1. tetragonal BaNb₇O₉ (P4/mmm, #123), at 300 K: r2SCAN meta-GGA (remark: metallic, and in good metals electrons carry most of the heat; the lattice part leaves out scattering by electrons, so may be too high) electronic thermal conductivity κ_e at 300 K estimated using the Wiedemann-Franz law 20 W m-1 K-1, lattice thermal conductivity κ_L 13 W m-1 K-1, isotopically pure κ_ph 13 W m-1 K-1, lattice thermal conductivity of a polycrystal with 100 nm grains 9.4 W m-1 K-1, lattice heat diffusivity 5.2 mm²/s, isochoric heat capacity Cv 2.58 MJ/(m³ K), heat-capacity-weighted anharmonic phonon linewidth as a percentage of frequency 0.60
2. Ti2CN (P4/mmm), at 300 K: r2SCAN meta-GGA (remark: metallic, and in good metals electrons carry most of the heat; the lattice part leaves out scattering by electrons, so may be too high) electronic thermal conductivity κ_e at 300 K estimated using the Wiedemann-Franz law 48 W m-1 K-1, lattice thermal conductivity κ_L 36 W m-1 K-1, isotopically pure κ_ph 39 W m-1 K-1, lattice thermal conductivity of a polycrystal with 100 nm grains 21 W m-1 K-1, lattice heat diffusivity 12 mm²/s, isochoric heat capacity Cv 2.99 MJ/(m³ K), heat-capacity-weighted anharmonic phonon linewidth as a percentage of frequency 0.77